Q: What does M06-2X give for CaNiF6 (R-3)?
A: The onset energy of strong light absorption (abs. coeff. 10/μm) is 8.612 eV, the R at 589 nm is 4.009 %, the n(589 nm) is 1.501, the k (589 nm) is 0.000, the n(193 nm) is 1.633 and the k (193 nm) is 0.000.

Q: What does HSEsol give for Ca3CdZn2N2As2 (Pm)?
A: The onset energy of strong light absorption (abs. coeff. 10/μm) is 2.135 eV, the R at 589 nm is 32.23 %, the n(589 nm) is 3.565, the k (589 nm) is 0.447, the n(193 nm) is 1.572 and the k (193 nm) is 1.863.

Task: estimate the DD-r²SCANH result for SrPbZn2O2S2 (P3m1) (under uniaxial strain of +1.2% in the [11-20] direction).
Answer: onset energy of strong light absorption (abs. coeff. 10/μm) 4.422 eV, R at 589 nm 15.93 %, n(589 nm) 2.329, k (589 nm) 0.000, n(193 nm) 2.676 and k (193 nm) 1.080

Q: What does LAK give for Li2AgF3 (P-3m1) (under an applied pressure of 4.5 GPa)?
A: The onset energy of strong light absorption (abs. coeff. 10/μm) is 4.474 eV, the R at 589 nm is 6.733 %, the n(589 nm) is 1.701, the k (589 nm) is 0.000, the n(193 nm) is 1.614 and the k (193 nm) is 0.601.